Task: estimate the r2SCAN+U result for Fe2AlCrO6 in Pna21.
Answer: bulk modulus 197 GPa